cubic spinel CdIn<sub>2</sub>O<sub>4</sub>, neutral point defect V<sub>Cd</sub>, 28-site supercell by PBE+D3(BJ) => net spin magnetization integrated over the cell 2 Bohr magnetons, highest spin magnetic moment among all atomic sites 0.477 Bohr magnetons
Fe2CoNi2 (I4/mmm), Al substituting for Ni, 1 in 10 by DFT-PBEsol => density of states N(E) averaged over approximately E<sub>F</sub> ± 0.4 eV 1.107 states/eV per atom, spin polarisation in the vicinity of the Fermi level -22.56 %, net spin magnetization integrated over the cell 35.64 Bohr magnetons, highest spin magnetic moment among all atomic sites 2.435 Bohr magnetons
C4 Ge1 Si3 Sn2 (Cm) by DFT-PBEsol => density of states N(E) averaged over approximately E<sub>F</sub> ± 0.4 eV 0.113 states/eV per atom
Ti3AlC2 (P63/mmc) by DFT-PBEsol => density of states N(E) averaged over approximately E<sub>F</sub> ± 0.4 eV 0.321 states/eV per atom